tetragonal PTO(100) in P4mm by PBEsol → surface energy 0.77 J/m2
rhombohedral Sn2Zr5C3(0001) in R-3m by r2SCAN → surface energy 1.95 J/m2
triclinic V5C2(01-1) in P-1 by r2SCAN → surface energy 3.11 J/m2
orthorhombic Tl4Mg7La3(130) in Immm by r2SCAN → surface energy 0.77 J/m2